DFT results

1. aqueous reaction in which H2O2 combined with HCl oxidizes the silicon–silicon bond of SiH2(SiH3)-SiH3 (a molecular model of silicon), 3 extra waters included explicitly, relative to the preassociated etchant at 1 M, single-step oxidation path: ωB97M-V/SMD//B3LYP-D4 (remark: this method missed its lab check; the change with temperature is unreliable) Gibbs energy barrier at 80 °C (largest rise from the reactants or any minimum reached first) 152.7 kJ/mol, log10 of the Eyring rate per bond in s⁻¹ (80 °C, 1 mol/L of preassociated etchant) -9.7
2. clean W(110), reaction MoCl5 → MoCl4* + Cl* at a full inhibitor layer of trimethylamine (bound by NMe3 → C3H8N* + ½ H2; 3.4 per nm²), less one molecule per cell,, 1.48 nm² of surface per supercell: r2SCAN+rVV10 (remark: an unconfirmed saddle) reacting Mo-Cl distance at the transition state 3.15 Å, reacting Mo-W distance at the transition state 2.60 Å, reacting Cl-W distance at the transition state 2.67 Å
3. selenium atom replacing gallium in a free-standing GaSe monolayer: r2SCAN+rVV10 with spin–orbit coupling (remark: such values missed their lab check) transition level above valence band (-1/-2) 2.54 eV, transition level below conduction band (-1/-2) 0.03 eV, transition level relative to the vacuum level (-1/-2) -3.52 eV
4. H-covered silicon (001) surface with 2×1 periodicity, apart from the reaction site, containing one Ge atom in the nearest like top-layer site not bonded to the reaction site, reaction Cl* + H* → HCl(g) (recombinative desorption) at neighbouring atoms of two dimers in one row (Si-Cl and Si-H), slab model with a 2.36 nm² lateral cell: transition-state theory on rev-vdW-DF2//r2SCAN+rVV10 (remark: r2SCAN+rVV10 missed its lab check on barriers; a lower path may exist; the saddle may be that of another motion) log10 of the rate constant of crossing the barrier in s⁻¹ (400 °C) -6.8, log10 of the rate constant of crossing the barrier in s⁻¹ (600 °C) -1.8, log10 of the rate constant of crossing the barrier in s⁻¹ (800 °C) 1.3, log10 of the rate constant of crossing the barrier in s⁻¹ (1000 °C) 3.4
5. cyclo[C(C)CCHCHCH] adsorbed on Ru(0001): RPBE//rev-vdW-DF2 (remark: the same calculation in rev-vdW-DF2 missed its lab check) formation energy (against CH4(g) and H2(g)) 8.22 eV
6. non-crystalline In–Ga–Zn oxide with [In]:[Ga]:[Zn] = 1:1:4, In atom (bonded to 5 O at 2.10 to 2.31 Å), undefected host, quenched structure no. 3: DFT-r2SCAN (remark: such values missed their lab check, which had only other elements; a learned potential made the glass) quadrupole coupling C_Q of ¹¹⁵In -124 MHz, field-gradient asymmetry η 0.74
7. stack of Si3N4 on the polar faces of Al0.25Ga0.75N, IF2, Al0.25Ga0.75N(000-1) N-face/Si3N4: DFT-r2SCAN (remark: one small model of the interface; the same calculation in HSE06 missed its lab check) valence band offset (VBM of Al0.25Ga0.75N less that of amorphous Si3N4) -0.58 eV, conduction band offset (CBM of amorphous Si3N4 less that of Al0.25Ga0.75N) 1.23 eV
8. substrate-free Hf0.5Zr0.5O2 film with a thickness of 8 cation layers, cut parallel to the (111) plane of the polar Pca21 crystal, bare faces, alternately stacked Hf and Zr planes, polar direction parallel to c: r2SCAN+rVV10 (remark: not checked against measurements; the k-mesh can miss a band edge) ionisation energy (polarization's positive face) 4.10 eV, ionisation energy (polarization's negative face) 7.21 eV, electron affinity (polarization's positive face) 2.50 eV, electron affinity (polarization's negative face) 5.61 eV, calculated band gap (counting any surface states) 1.6 eV